Calculated properties

At the r2SCAN+rVV10 level, RuO4 adsorbed on a full inhibitor layer of 1,2,4-triazole (bound by triazole + OH* → C2H2N3* + H2O; 3.4 per nm²) on amorphous SiO2 surface with an OH density of 4.1 nm⁻² (A = 1.45 nm² per cell) (remark: one patch of a glass that a learned potential made; the slab has a lower form) shows a shortest distance from the molecule's Ru to an inhibitor's N of 3.00 Å, a height of the precursor's Ru above the undisturbed layer's top heavy atom of -0.6 Å and a net Bader charge of the adsorbed molecule of -0.06 e.